Calculated properties

With PBEsol+DMFT at 600 K, paramagnetic, we obtain for MnBe2O3 in Pna21, No. 33 (double counting: following, bands: pbesol, kelvin: 600) a gap of the paramagnet by DMFT of 4.9 eV, a paramagnet's largest lasting local moment along one axis by DMFT of 4.82 μB and a largest instantaneous local moment along one axis by DMFT of 4.84 μB.